Calculated properties

TASK run on oxygen interstitial near the heterointerface of an amorphous HfO₂ film on amorphous SiO₂, 5.3 Å from interface 1 in a-HfO₂, bonded to 2 O for q = +2 and to 3 Hf for q = -2 (remark: one site in one model; the defect moves or rebonds away from this site; not converged with the cell's size; the same calculation in HSE06 missed its lab check) finished: spacing of the (q/q−1) and (q+1/q) charge transition levels, U_eff = ε(q/q−1) − ε(q+1/q), at q = +1 = 0.10 eV, spacing of the (q/q−1) and (q+1/q) charge transition levels, U_eff = ε(q/q−1) − ε(q+1/q), at q = 0 = 1.18 eV, spacing of the (q/q−1) and (q+1/q) charge transition levels, U_eff = ε(q/q−1) − ε(q+1/q), at q = -1 = -0.95 eV
r2SCAN on r2SCAN+rVV10 geometries run on hydroxylated anatase TiO2(001), with 4.7 terminal OH per nm², O atom (bonded to C and Hf) of intact adsorbed Hf(OMe)4, coverage 0.78 per nm² (remark: the real surface's full reconstruction is left out) finished: O Bader charge (ground state) = -1.21 e, Bader atomic charge q(O) in the core-hole final state, hole charge counted = -0.70 e, adsorbate Bader electron gain in the core-hole state (overstates charge transfer) = 0.26
r2SCAN+rVV10 run on surface obtained from the bare (111) face of bixbyite-structured Y₂O₃ by exchanging 6.2 O per nm² for 2 Br apiece, cell area 1.94 nm² (remark: a rebuilt layer, which a real surface needn't reach) finished: mean net atomic charge (Bader) of added Br with 3 Y neighbors = -0.70 e, mean Br-Y bond distance for added Br coordinated to 3 Y = 2.911 Å
optB88-vdW//rev-vdW-DF2 run on CH₃(ads) on Ru(0001) with an initial acetylacetonate coverage of 2.5 per nm², 1.59 nm² cell, acac: acetylacetonate (remark: the same calculation in rev-vdW-DF2 missed its lab check on clean surfaces; the clean surface's cell may differ in width) finished: shift in adsorption energy vs. the clean surface (positive if weaker) = 0.03 eV
HSE06 on r2SCAN+rVV10 geometries run on HfO₂ in the polar orthorhombic (Pca2₁) phase with anion-site C (1.56%) and compensating vacancies on 1.56% of the O sites, Hf₃₂CO₆₂ cell at its equilibrium lattice parameters (remark: not checked against measurements) finished: calculated energy gap (counting any defect levels) = 3.82 eV
r2SCAN+rVV10 run on interstitial F at the coincidence interface of B20 CoSi(001) with two sheets of graphene, most stable interstitial site, one solute atom per 0.77 nm², matched at 4:15 surface cells, rotated by 15°, graphene strained by 0.8% and -3% (remark: not checked against measurements; an idealized interface, with no sites tried inside the graphene; r2SCAN probably overstates its magnetism; may not be fully relaxed; the host has moments that may be an artifact; the interface was relaxed in a higher electronic state) finished: solute segregation energy from a bulk interstitial position in CoSi (negative for binding) = -5.83 eV
HSE06 on r2SCAN geometries run on amorphous indium gallium zinc oxide with an atomic ratio of In:Ga:Zn = 3:1:1, In atom (neighbours O at 2.16, 2.22, 2.29, 2.30 and 2.36 Å; H at 1.80 Å; nearest metal In at 3.29 Å; 1.8 Å from the defect) at interstitial H (charge -1; as H on metal; nearest metals In at 1.8 Å, In at 2.2 Å, In at 2.8 Å, Ga at 3.6 Å and In at 3.6 Å) (remark: such values missed their lab check, which had only other elements; a learned potential made the glass; the structure isn't a minimum in HSE06; usually not the lowest form at this charge; includes a lasting rearrangement of the glass) finished: ¹¹⁵In quadrupolar coupling constant C_Q = -338 MHz, quadrupolar asymmetry parameter ηQ = 0.55
r2SCAN on r2SCAN+rVV10 geometries run on amorphous phase of Hf₂Si₂O₅N₂, reaction Hf-N + H2 → Hf-H + H-N of one molecule with one Hf-N bond, average of 3 typical bonds (remark: barely checked against measurements; a learned potential made the glass; probably about 0.2 eV too low, to judge by coupled cluster on molecules; the search is unsure in glasses with a metal; at some sites the attacked bond doesn't fully break; at some sites the product is barely a minimum; at some sites a higher saddle may lie on the way; at some sites it includes a lasting rearrangement of the glass) finished: E(TS) − E(free molecule) − E(empty glass) = 2.14 eV
HSE06 ΔSCF on r2SCAN+rVV10 geometries run on AlN (0001) face with adsorbed fluorine (F/top-layer Al atomic ratio = 0.75), surface F atom (bonded to Al; accepting an H bond from N; 0.1 Å below the adsorbate-free surface's top heavy atom; F-Al 1.68 Å) beside intact adsorbed NH3, areal coverage of 1.00 per square nanometer (remark: its lab check passed, but had no case like this; the slab has an unscreened polarization field; the slab's own field lowers the top's lines by roughly 0.55 eV against the substrate's; a bond of the surface opens) finished: F 1s BE (vs. E_vac of the adsorbate-free surface, one-point calibration to experiment) = 690.94 eV
DD-PBE0 on HSE06 geometries run on cubic diamond (carbon), (Be_{C} + Sn_{C}) complex, charge +1, spin 1/2, about Cs symmetry, nucleus: Be with 6 C at 1.67 to 1.85 Å and 1 Sn at 2.08 Å, part of the defect, 3.55 Å from the atom with the most spin finished: isotropic part of the beryllium-9 hyperfine coupling tensor = 0.91 MHz, axial component b of the beryllium-9 hyperfine tensor (A∥ = A_iso + 2b) = -0.91 MHz, beryllium-9 nuclear quadrupole coupling constant (NQCC) = 1.24 MHz, integrated spin magnetization in the atom's Voronoi volume = 0.022 electrons
r2SCAN on HSE06 geometries run on MgO in Fm-3m, Tc on Mg's site, charge +3, spin 1, about D4h symmetry, nucleus: Tc with 6 O at 1.93 to 2.01 Å, part of the defect and with the most spin (remark: transition-metal guests' couplings missed their lab check; the orbital term is left out, and may be large) finished: ⁹⁹Tc Fermi-contact hyperfine constant = -328 MHz, ⁹⁹Tc dipolar hyperfine constant b (A∥ = a + 2b) = 60.7 MHz
DFT-r2SCAN run on P substituting for Co at the coincidence interface of Si-terminated CoSi2(111) with N-terminated wurtzite AlN(000-1), solute replacing Co, d = 1.1 Å from the interface plane, solute density 1/1.10 nm⁻², coincidence cell 9:13, twist 13.9°, ε(AlN) = 0.7%, 0.7% (remark: not checked against measurements; an idealized interface, with no sites tried inside the AlN) finished: E_seg relative to a substitutional site in bulk CoSi₂ (negative if bound) = -0.17 eV
r2SCAN+rVV10 on rescaled r2SCAN geometries run on ZrN in Fm-3m, interstitial P, most stable site, P takes a site of N and pushes that atom out, P next to 1 N, host N displaced off the lattice sites, P taken from P2 gas (remark: not checked against measurements) finished: heat of solution without zero-point correction = 4.62 eV, solution energy E_sol with r²SCAN ZPE = 4.68 eV
r2SCAN molecular dynamics run on bare TiN(100) slab, one impact of a neutral 25 eV Kr atom, perpendicular incidence, aimed at a spot 0.1 Å from the uppermost Ti, trajectory missing an Ti at 0.2 Å depth by 0.10 Å and an N at 2.2 Å depth by 0.10 Å, substrate temperature 0 K, depths below the highest host atom, negative above it (remark: one trajectory, not a mean) finished: kinetic energy of the substrate at t = 242.8 fs = 5.16 eV, kinetic energy of the substrate at t = 367.8 fs = 3.78 eV
PBE0-D3(BJ)/SMD//B3LYP-D4 run on Si–N bond cleavage by HF together with H₃O⁺ in the silicon nitride cluster model Si(NH₂)₂(OH)-NH₂ in aqueous solution, microsolvated by 3 additional H2O, c(preassociated etchant) = 1 mol/L, competing associative path, not the lowest path found (remark: this method missed its lab check; ωB97M-V's Si-N barriers are far below those from measured etch rates) finished: Δ‡G at 25 °C (greatest increase from the reactants or any preceding local minimum) = 43.7 kJ mol⁻¹
DFT-r2SCAN run on cubic rhodium aluminide (RhAl) in No. 221, calcium diffusing by the vacancy mechanism, substitutional on the Al site, paired with V_Al (remark: not checked against measurements) finished: impurity–vacancy binding energy (positive if attractive) = -0.07 eV